Simulation summary

* V5W4Pd intermetallic in P4/mmm: r²SCAN + SOC magnetocrystalline anisotropy coefficient -0.65 MJ/m³, anisotropy energy E_ani -0.29 meV per magnetic atom
* Ca2FePt4Ge3 in P-4m2: r²SCAN + SOC magnetocrystalline anisotropy coefficient -3.66 MJ/m³, anisotropy energy E_ani -4.2 meV per magnetic atom
* FeNiSn4 intermetallic in P4/mcc: r²SCAN + SOC magnetocrystalline anisotropy coefficient -0.20 MJ/m³, anisotropy energy E_ani -0.14 meV per magnetic atom
* Cr3FeRh4 in I4/mmm: r²SCAN + SOC magnetocrystalline anisotropy coefficient -1.40 MJ/m³, anisotropy energy E_ani -0.23 meV per magnetic atom
* manganese selenide (Mn2Se3) in C2/m: r²SCAN + SOC magnetocrystalline anisotropy coefficient 0.22 MJ/m³, anisotropy energy E_ani 0.073 meV per magnetic atom, magnetic anisotropy field HK 0.63 T
* chromium palladium arsenide (CrPdAs) in Pnma: r²SCAN + SOC magnetocrystalline anisotropy coefficient 0.24 MJ/m³, anisotropy energy E_ani 0.070 meV per magnetic atom, magnetic anisotropy field HK 0.77 T
* titanium vanadium iodide (TiVI6) in P-31m: r²SCAN + SOC magnetocrystalline anisotropy coefficient -0.017 MJ/m³, anisotropy energy E_ani -0.030 meV per magnetic atom
* copper chromium vanadium sulfide (CuCrVS4) in Imma: r²SCAN + SOC magnetocrystalline anisotropy coefficient 0.016 MJ/m³, anisotropy energy E_ani 0.0061 meV per magnetic atom, magnetic anisotropy field HK 0.10 T, dimensionless magnetic hardness (κ) 0.36, BH_max limit 24 kJ/m³